DFT results

Calculations on Sc4RhPd2Ga (R-3m, #166) with MACE-MPA-0 (machine-learned potential) (remark: without LO-TO splitting) yield a highest Γ-point phonon frequency of 214 cm^-1.

Calculations on ZnSb2SeSCl2 (Cm, #8) with DFT (PBEsol) (remark: without LO-TO splitting) yield a highest Γ-point phonon frequency of 300 cm^-1.

Calculations on AlGaS3 (R3m, #160) with PET-OMAD-S+D3(BJ) (machine-learned potential) (remark: without LO-TO splitting) yield a highest Γ-point phonon frequency of 428 cm^-1.

Calculations on Mn2Fe3Pt5 (P4/mmm) with r2SCAN meta-GGA (remark: not the ground state; without LO-TO splitting) yield a highest Γ-point phonon frequency of 261 cm^-1.

With r2SCAN+D3(BJ), we obtain for C10H6S2 (P-1, #2) (at 2 gigapascals) (remark: without LO-TO splitting) a highest Γ-point phonon frequency of 3271 cm^-1.

With PET-OMAD-S (machine-learned potential), we obtain for YTi2Ge4 (Immm, #71) (remark: without LO-TO splitting) a highest Γ-point phonon frequency of 276 cm^-1.

With PET-MAD-S 1.6 (machine-learned potential), we obtain for MoGaO2 (R-3m, #166) (remark: without LO-TO splitting) a highest Γ-point phonon frequency of 649 cm^-1.

Calculations on Mg2Pb (Fm-3m) with DFT (PBEsol) (remark: without LO-TO splitting) yield a highest Γ-point phonon frequency of 207 cm^-1.

Calculations on CdHg3S2Te2 (R3m) with Stillinger-Weber (force field) (remark: without LO-TO splitting) yield a highest Γ-point phonon frequency of 328 cm^-1.

Calculations on C2N2O6S2 (C2/c, #15) with PET-OMat-S+D3(BJ) (machine-learned potential) (remark: without LO-TO splitting) yield a highest Γ-point phonon frequency of 1689 cm^-1.

Calculations on Y2ScMo9 (R-3m, #166) with SevenNet-0 (machine-learned potential) (remark: without LO-TO splitting) yield a highest Γ-point phonon frequency of 213 cm^-1.

With PET-OMat-S+D3(BJ) (machine-learned potential), we obtain for C12H18Cd2Cl4N6Se2 (P-1) (remark: without LO-TO splitting) a highest Γ-point phonon frequency of 3362 cm^-1.